| Crystal | Space group | System | Theory | Remark | Result |
|---|---|---|---|---|---|
| a single S adatom on Zn(0001) | - | - | r2SCAN+rVV10 | not checked against measurements | energy of adsorption from the free atom (negative for stable adsorption) -4.005 eV |
| monoclinic HfO2 | P21/c | F on O's site next to S on O's site, charge -1, on the O site with 3 Hf at 2.04 to 2.14 Å | r2SCAN meta-GGA | such values missed their lab check | O 1s initial-state CLS (binding-energy scale, perfect-crystal reference) of one atom at a distance of 2.4 Å from the defect centre 0.02 eV; O 1s initial-state CLS (binding-energy scale, perfect-crystal reference) of one atom at a distance of 3.1 Å from the defect centre 0.02 eV; O 1s initial-state CLS (binding-energy scale, perfect-crystal reference) of one atom at a distance of 3.2 Å from the defect centre -0.41 eV; O 1s initial-state CLS (binding-energy scale, perfect-crystal reference) of one atom at a distance of 3.3 Å from the defect centre -0.40 eV; O 1s initial-state CLS (binding-energy scale, perfect-crystal reference) of one atom at a distance of 3.4 Å from the defect centre 0.08 eV; O 1s initial-state CLS (binding-energy scale, perfect-crystal reference) of one atom at a distance of 3.7 Å from the defect centre 0.02 eV |
| gaseous InCl2(hfac) | - | name: dichloro(hexafluoroacetylacetonato)indium | binary-encounter-Bethe (BEB) theory on G0W0 levels//ωB97X-D3(BJ) | not checked against measurements | Maxwellian electron-impact ionization rate coefficient at T_e = 2 eV 2.7e-16 m³/s; Maxwellian electron-impact ionization rate coefficient at T_e = 3 eV 2.8e-15 m³/s; Maxwellian electron-impact ionization rate coefficient at T_e = 5 eV 2.3e-14 m³/s; Maxwellian electron-impact ionization rate coefficient at T_e = 10 eV 1.4e-13 m³/s |
| adsorbed Mn2 cluster on the basal plane of monolayer 1T-HfS₂ | - | most favorable adsorption geometry found, cluster unreacted with the surface | rev-vdW-DF2 | the same calculation in r2SCAN+rVV10 missed its lab check | energy gain per atom on clustering of isolated adatoms (positive if clustering is favorable) -0.30 eV; energy cost of splitting off one atom as an isolated adatom -0.61 eV; cohesive energy per atom of the adsorbed cluster, including its bonding to the surface, vs. free atoms (positive = bound) 2.37 eV |
| Al₃Y intermetallic | P6₃/mmc | anti-site disordering, LRO parameter 0.00, ordered = 1, random = 0, no phonons, orientation-averaged | r2SCAN + Kubo-Greenwood on PBEsol geometries | not checked against measurements; the lattice partly rebuilt itself on relaxing; a cell changed shape, which a film might not allow | ρ_0 128 μΩ·cm |
| gaseous Ni(OH)(dmap) | - | name: (1-dimethylamino-2-propoxo)(hydroxo)nickel | B2GP-PLYP-D3(BJ)//ωB97X-D3(BJ) | the singlet is spin-contaminated, so the true gap may differ much | singlet–triplet electronic energy gap (E_S − E_T) 0.65 eV |
| wurtzite-structure AlN containing 16.7 at.% calcium and 16.7 at.% titanium relative to total cations | - | (0001) layer under equibiaxial strain of -3%, one Al₃₂Ca₈Ti₈N₄₈ special quasi-random cell, domain-wall-free polarity inversion through the h-BN-like layered structure | r2SCAN meta-GGA | not checked against measurements | ferroelectric switching barrier 552.3 meV per formula unit; energy difference between the reversed and initial states at fixed dopant positions -5.6 meV per formula unit; spontaneous polarisation along c, taken as half the switched charge 133.7 μC cm⁻² |
| Hf on Mo's site beside O on S's site in free-standing monolayer 2H-MoS2 | - | - | r2SCAN+rVV10 | such values missed their lab check | (2-/-) CTL above the VBM 1.79 eV; (2-/-) CTL below the CBM -0.02 eV; vacuum-aligned ε(-1/-2) -4.38 eV |
| Pb at the Mo(001)/TiN(001) coincidence interface | - | solute occupying an Mo site 1.8 Å from the interface plane, one per 0.79 nm², surface cells matched 8:9, rotated by 45°, TiN strained -0.7% and -0.7% | r2SCAN meta-GGA | not checked against measurements; an idealized interface, with no sites tried inside the TiN | E_seg relative to a substitutional site in bulk Mo (negative if bound) -1.87 eV |
| clean GaAs(110) | - | reaction P2(g) → P2* (adsorption of a growth species), 1.35 nm² cell | ωB97M-V//r2SCAN+rVV10 | not checked against measurements | adsorption energy E_ad (more negative means stronger binding) -0.62 eV |
| titanium nitride (TiN) | Fm3̄m | ordered alloy with O substituting for 1 of 8 N atoms, neutral Ti8N7O cell of symmetry Fm-3m, in tension along [100], other stresses relaxed | RPBE | not checked against measurements; earlier instabilities weren't tested; the pure host has one before its peak | ideal strength in tension (first peak of the true stress vs. strain curve) 24.3 GPa; engineering strain corresponding to the ideal tensile strength 12.5 %; change in ideal tensile strength relative to the pure host -8.0 % |
| HfF₄ (100) with one HfF₄ unit added | - | reaction Hf* + 4 F* + 2 HNMe2(g) → HfF2(NMe2)2(g) + 2 HF(g) at the added Hf atom (originally bonded to 6 F), cell area 1.52 nm² | rev-vdW-DF2//r2SCAN+rVV10 | r2SCAN+rVV10 missed its lab check on which materials etch | overall reaction energy per atom removed 3.55 eV |